* an isolated pair of neutral I and Ba atoms, lowest electronic state found, relative to the separate atoms: scalar-relativistic Hartree-Fock (remark: not checked against measurements) E$_{int}$ at R = 2.4 Å 0.823 eV, E$_{int}$ at R = 2.6 Å -1.403 eV
* two-atom system of uncharged Mg and Sr in free space, lowest potential curve found, separated-atom asymptote set to zero: scalar-relativistic PBE0 (remark: not checked against measurements) E$_{int}$ at R = 0.5 Å 957.3 eV, E$_{int}$ at R = 0.6 Å 548.9 eV, E$_{int}$ at R = 0.7 Å 325.3 eV, E$_{int}$ at R = 0.8 Å 206.2 eV, E$_{int}$ at R = 0.9 Å 139.1 eV, E$_{int}$ at R = 1 Å 97.96 eV